Simulation summary

r²SCAN run on V_O in a-In-Zn-O (In:Zn = 1:1) (remark: a learned potential made the glass; not checked against measurements) finished: standard deviation over samples of the long-range migration barrier from the deepest site, charge +2 = 0.15 eV
r²SCAN run on a-In2O3 with interstitial H (remark: a learned potential made the glass; the activation energy is too high, to judge by measurements) finished: standard deviation over samples of the long-range migration barrier from the deepest site, charge +1 = 0.07 eV
r²SCAN run on H interstitial in low-density amorphous InGaZnO4 (5.24 g/cm³) (remark: a learned potential made the glass; the activation energy is too high, to judge by measurements) finished: standard deviation over samples of the long-range migration barrier from the deepest site, charge +1 = 0.13 eV